Computed values

Task: estimate the GGA-PBEsol result for orthorhombic CsNbO4Rb2 (space group Fmm2).
Answer: lattice parameter a 8.714 Å, b-axis length 8.716 Å, length of lattice vector c 10.29 Å, calculated density 3.917 g/cm³ and ⟨dNN⟩ 2.217 Å

Q: What does r²SCAN+D3(BJ) give for trigonal Pt3SSe5 (space group P31m)?
A: The lattice parameter a is 6.405 Å, the length of lattice vector c is 5.232 Å, the calculated density is 9.042 g/cm³ and the ⟨dNN⟩ is 2.466 Å.

Q: What does r²SCAN give for TiGa7 (space group Fm-3m)?
A: The lattice parameter a is 8.094 Å, the calculated density is 6.714 g/cm³, the ⟨dNN⟩ is 2.861 Å, the d_min(Ga–first shell) is 2.861 Å and the distance from Ga to its farthest first-shell neighbor is 2.861 Å.

Task: estimate the HSE06+D3 result for NbNO2F6 (space group C2/m) (at 1 GPa) (remark: doubtful: two programs disagree under rev-vdW-DF2).
Answer: lattice parameter a 8.868 Å and length of lattice vector c 5.018 Å

Task: estimate the r²SCAN result for InB4N5 (space group Imm2).
Answer: lattice parameter a 2.707 Å, b-axis length 14.04 Å, length of lattice vector c 3.875 Å, calculated density 5.141 g/cm³ and ⟨dNN⟩ 1.625 Å

When Fe3Sn2 (rhombohedral, R-3m) at ambient pressure is measured, a = 5.344, c = 19.845 Å.
Task: estimate the GGA-PBEsol result for rhombohedral Fe3Sn2 (space group R-3m) (P = 3 GPa).
Answer: lattice parameter a 5.212 Å, length of lattice vector c 19.22 Å, calculated density 8.922 g/cm³, ⟨dNN⟩ 2.550 Å, d_min(Fe–first shell) 2.493 Å and distance from Fe to its farthest first-shell neighbor 2.730 Å

Q: What does r²SCAN give for monoclinic Al2C3MgNb6 (space group Cm) (Cm chemical order, 67% hetero-pairs)?
A: The lattice parameter a is 5.385 Å, the b-axis length is 9.324 Å, the length of lattice vector c is 7.365 Å, the calculated density is 6.221 g/cm³ and the ⟨dNN⟩ is 2.359 Å.

Q: What does r²SCAN+D3(BJ) give for triclinic C4H4TlI3N2 (space group P-1) ([010] axis strained uniaxially by +0.75%)?
A: The lattice parameter a is 7.406 Å, the b-axis length is 9.579 Å, the length of lattice vector c is 9.614 Å, the calculated density is 3.791 g/cm³, the ⟨dNN⟩ is 1.571 Å and the d_min(N–first shell) is 1.330 Å.

Task: estimate the r²SCAN result for Ta2W3C2N3 (space group Amm2) (-3% biaxial strain in the (010) plane).
Answer: lattice parameter a 2.767 Å, b-axis length 2.979 Å, length of lattice vector c 24.59 Å, calculated density 16.05 g/cm³, ⟨dNN⟩ 2.153 Å and d_min(N–first shell) 2.136 Å

Q: What does r²SCAN give for tetragonal AlNi6Te2 (space group I4mm)?
A: The lattice parameter a is 3.703 Å, the length of lattice vector c is 18.81 Å, the calculated density is 8.169 g/cm³ and the ⟨dNN⟩ is 2.485 Å.

Task: estimate the r²SCAN result for trigonal Bi3Co2La9Ni (space group P-3m1) ([1-100] axis strained uniaxially by +1.2%).
Answer: lattice parameter a 7.604 Å, length of lattice vector c 9.352 Å, calculated density 7.379 g/cm³, ⟨dNN⟩ 2.805 Å, d_min(Co–first shell) 2.595 Å and distance from Co to its farthest first-shell neighbor 2.825 Å

Task: estimate the r²SCAN result for hexagonal Au5Pt (space group P-62m) ([1-100] axis strained uniaxially by -2%).
Answer: lattice parameter a 4.902 Å, length of lattice vector c 4.859 Å, calculated density 19.10 g/cm³, ⟨dNN⟩ 2.799 Å, d_min(Au–first shell) 2.771 Å and distance from Au to its farthest first-shell neighbor 2.946 Å

Q: What does rev-vdW-DF2 give for MgSn5O6 (space group P4mm) (at 4.5 GPa)?
A: The lattice parameter a is 3.826 Å, the length of lattice vector c is 12.97 Å, the calculated density is 6.240 g/cm³, the ⟨dNN⟩ is 2.159 Å, the d_min(Sn–first shell) is 2.212 Å and the distance from Sn to its farthest first-shell neighbor is 2.246 Å.

Task: estimate the r²SCAN result for Ti2RuNi2Si5 (space group P4/mmm).
Answer: lattice parameter a 2.843 Å, length of lattice vector c 15.71 Å, calculated density 5.947 g/cm³ and ⟨dNN⟩ 2.517 Å

Q: What does GGA-PBEsol give for SrCd2Hg6 (space group Immm) (remark: doubtful: the k-mesh, or the interpolation on it, may be too coarse)?
A: The lattice parameter a is 3.820 Å, the b-axis length is 8.322 Å and the length of lattice vector c is 13.97 Å.

Q: What does r²SCAN give for Ru2BiO6 (space group P-31m) (+3% biaxial strain in the (0001) plane)?
A: The lattice parameter a is 5.401 Å, the length of lattice vector c is 4.534 Å, the calculated density is 7.350 g/cm³, the ⟨dNN⟩ is 2.017 Å, the d_min(O–first shell) is 1.971 Å and the distance from O to its farthest first-shell neighbor is 1.971 Å.